{"formula": "a-InGaZnO₄ (cooling rate 3 K/ps)", "case": "Ga atom (bonded to 4 O and 1 H; to 4 O without the defect; 1.99 Å from the defect) at an O vacancy holding one H (charge -1; as H on metal; the missing O was bonded to 1 Ga and 3 Zn; nearest metals Zn at 2.0 Å, Ga at 2.0 Å, In at 2.1 Å, Zn at 2.8 Å and Ga at 2.9 Å)", "xc": "LAK on r2SCAN geometries", "remark": "such values missed their lab check; a learned potential made the glass; metals trap two of the electrons, and in HSE06 such forms are almost never as stable as charge +1", "⁷¹Ga NMR quadrupolar coupling parameter C_Q [MHz]": 24.6}